Calculated properties

Compound & Space group & Case & Functional & Computed band gap [eV] \\
\hline
MnFe3(100) & I4/mmm, No. 139 & thickness t = 3.4 Å & DFT (PBEsol) & 0.00 \\
AlNbO4 & P21212 & (010) surface, 9.9 Å film & HSEsol & 3.90 \\
BaNiGe2(10-10) & R-3m, No. 166 & thickness t = 11.7 Å & HSE06 hybrid DFT & 0.00 \\
Zr5FePt2(100) & Pbam, No. 55 & thickness t = 10.7 Å & HISS & 0.00 \\